crystal, case, theory, remark, segregation energy from its most stable site in bulk Mo (negative if bound) (most stable site) [eV]
Ta at the Σ3 (111)[1-10] STGB in bcc Mo, 1.45 solutes per nm² of boundary, RPBE, the same calculation in r2SCAN missed its lab check; the solute's site lies off the boundary plane, 0.03